According to r2SCAN meta-GGA, a-InGaZnO_x (In:Ga:Zn = 1:4:1) (remark: a learned potential made the glass; sensitive to soft modes) has an ionic part of the static dielectric constant of 8.5.
According to r2SCAN meta-GGA, amorphous InGaZnO4 of low density (5.24 g/cm³) (remark: a learned potential made the glass; sensitive to soft modes) has an ionic part of the static dielectric constant of 6.8.
At the r2SCAN meta-GGA level, amorphous In-Sc-O (In:Sc = 5:1) (remark: a learned potential made the glass; not checked against measurements; sensitive to soft modes) shows an ionic part of the static dielectric constant of 14.0.
At the r2SCAN meta-GGA level, a-InGaZnO_x (In:Ga:Zn = 3:1:1) (remark: a learned potential made the glass; sensitive to soft modes) shows an ionic part of the static dielectric constant of 10.1.
At the r2SCAN meta-GGA level, amorphous In-Zn-O (In:Zn = 2:1) (remark: a learned potential made the glass; sensitive to soft modes) shows an ionic part of the static dielectric constant of 10.2.
At the r2SCAN meta-GGA level, amorphous Ga-Zn-O (Ga:Zn = 1:2) (remark: a learned potential made the glass; sensitive to soft modes) shows an ionic part of the static dielectric constant of 7.3.
At the r2SCAN meta-GGA level, amorphous SnO2 (remark: a learned potential made the glass; not checked against measurements; sensitive to soft modes) shows an ionic part of the static dielectric constant of 9.5.
At the r2SCAN meta-GGA level, amorphous In-Al-O (In:Al = 2:1) (remark: a learned potential made the glass; not checked against measurements; sensitive to soft modes) shows an ionic part of the static dielectric constant of 10.2.
According to r2SCAN meta-GGA, amorphous In-W-O (In:W = 14:1) (remark: a learned potential made the glass; not checked against measurements; sensitive to soft modes) has an ionic part of the static dielectric constant of 14.1.
According to r2SCAN meta-GGA, a-InGaZnO_x (In:Ga:Zn = 2:1:3) (remark: a learned potential made the glass; sensitive to soft modes) has an ionic part of the static dielectric constant of 10.5.
According to r2SCAN meta-GGA, a-InGaSnO_x (In:Ga:Sn = 1:1:1) (remark: a learned potential made the glass; not checked against measurements; sensitive to soft modes) has an ionic part of the static dielectric constant of 10.0.